Computed values

glaserite-type K1.5Na0.5CrO4, rubidium-on-potassium substitution (14-fold site), site fraction 1/6
functional: r²SCAN
substitution energy E_sub: 0.09 eV

sodium bifluoride (I4/mcm), Ca substitutional on Na (CaNa), 1 out of 8
functional: SCAN
remark: doubtful: it includes the strain energy of another functional's geometry
substitution energy E_sub: 1.20 eV

RuNbO4 (Cmmm), N substituting for O (next to 2 Nb and 1 Ru), 1 in 16
functional: PBEsol
substitution energy E_sub: 2.67 eV

ScGeSbTe4 (R3m), Li substitutional on Ge (LiGe), 1 out of 4
functional: rev-vdW-DF2
substitution energy E_sub: -0.85 eV

SiC (P3m1), P substituting for C (site 2 of 5), 1 in 20
functional: PBE+D3(BJ)
remark: doubtful: it includes the strain energy of another functional's geometry
substitution energy E_sub: 2.36 eV

Hf2TiN3 (C2/m), O substitutional on N (ON) (site 2 of 2), 1 out of 15
functional: MACE-MPA-0 (machine-learned potential)
substitution energy E_sub: -1.40 eV

La3ScGe3 (P-6m2), Ti substituting for Sc, 1 in 4
functional: r²SCAN
remark: doubtful
substitution energy E_sub: 0.82 eV

MgAg3 (I4/mmm), Li substitutional on Mg (LiMg), 1 out of 8
functional: PET-OMat-S (machine-learned potential)
substitution energy E_sub: 0.06 eV